Computed values

Calculations on the Sn-H pair (Sn$_\text{Si}$–H$_\text{i}$) in diamond cubic silicon (charge 0, spin 1/2, about C3v symmetry, nucleus: Si with 1 H at 1.56 Å, 3 Si at 2.34 to 2.35 Å and 1 Sn at 2.83 Å, 2.83 Å from the atom with the most spin) with DD-PBE0 on HSE06 geometries (remark: this charge is never the stable one; sensitive to the k-mesh) yield an atomic spin population (Voronoi partitioning) of 0.068 electrons.
Calculations on a Ga atom (bonded to 4 O; 2.61 Å from the defect) at interstitial H (charge -1; as a hydroxyl; nearest metals Zn at 2.4 Å, Ga at 2.4 Å, Ga at 2.5 Å, Ga at 2.6 Å and In at 2.7 Å) in InGaZnO$_4$ (amorphous, low density, 5.53 g/cm³) with DFT-r2SCAN (remark: not checked against measurements; a learned potential made the glass; metals trap two of the electrons, and in HSE06 such forms are almost never as stable as charge +1; includes a lasting rearrangement of the glass; without the cell's charged background, about 0.2 eV higher per unit of positive charge; with the core hole its sign may differ) yield a Ga 1s XPS binding energy shift (initial-state approximation) referenced to the mean of all Ga sites in the defect-free film of 0.49 eV and a Ga 1s binding energy shift in the initial-state approximation, relative to the same atom without the defect of -0.04 eV.
With r2SCAN + Kubo-Greenwood on PBEsol geometries, we obtain for atomic site-swapping disorder in titanium trialuminide [I4/mmm, No. 139] (Strukturbericht D022, LRO S = 0.50 vs. 1 for complete order and 0 for random site occupancy, directional average without thermal displacements) (remark: not checked against measurements; a cell changed shape, which a film might not allow) a ρ$_0$ of 146 μΩ-cm.
Calculations on the Ti-vacancy pair (Ti$_\text{Ga}$–v$_\text{Ga}$) in beta-gallia [C2/m, No. 12] (charge 0, spin 1, on the Ga site with 4 O at a mean 1.84 Å and the Ga site with 4 O at a mean 1.84 Å, about C2h symmetry) with DFT-HSE06 yield a total spin population on the Ga atoms of -0.03 electrons, a total spin population on the O atoms of 2.03 electrons and a total spin population on the Ti atoms of 0.00 electrons.
With rev-vdW-DF2, we obtain for SiBrCl2 adsorbed on Si-terminated C49-TiSi2(021) (axes a < c < b) (remark: this method missed its lab check; some starts fell apart, so it may be short-lived) a formation energy relative to HCl(g), SiH$_4$(g), HBr(g) and H$_2$(g) of -3.22 eV.
Calculations on the N–Xe pair (neutral atoms, isolated) (pair energy minus the sum of the isolated-atom energies, lowest state found) with scalar-relativistic LDA (remark: not checked against measurements) yield an interatomic potential at 0.2 Å of 7011.4 eV, an interatomic potential at 0.25 Å of 4328.8 eV, an interatomic potential at 0.3 Å of 2851.5 eV, an interatomic potential at 0.35 Å of 1986.7 eV, an interatomic potential at 0.4 Å of 1435.8 eV and an interatomic potential at 0.45 Å of 1054.2 eV.
With PBE0-D3(BJ), we obtain for gaseous Hf(nPr)4 a d(Hf-C), centre to ligand of 2.210 Å, a partial charge on the central Hf from IAO population analysis of 1.48 e and a net atomic charge of the central hafnium atom by Bader partitioning of 2.26 e.
With r2SCAN + T-matrix and Boltzmann transport, we obtain for a substitutional P impurity at the Al site in alpha-aluminium oxide (+2 charge state, 1 × 10²⁰ defects per cm³, at 300 K within the relaxation time approximation, excluding scattering by free carriers) (remark: this method missed its lab check on dopants that give free carriers; the defect's scattering is probably a little low) a 50% accumulation frequency of the lattice thermal conductivity of 4.5 THz and a MFP below which phonons contribute 50% of the lattice thermal conductivity of 65 nm.